Sn₂PbSi₅ [Cmm2], -1% isotropic strain within the (001) plane
functional: r2SCAN meta-GGA
cell volume per atom: 25.3 Å³/atom

InGe [F4̄3m], pressurized to 4 GPa
functional: MACE-MPA-0 (machine-learned potential)
cell volume per atom: 27.8 Å³/atom

CoPt₂Ni [P3m1], +3% isotropic strain within the (0001) plane
functional: GGA-PBEsol
cell volume per atom: 13.5 Å³/atom

AlWCO [P3m1]
functional: PET-OMAD-S (machine-learned potential)
cell volume per atom: 11.5 Å³/atom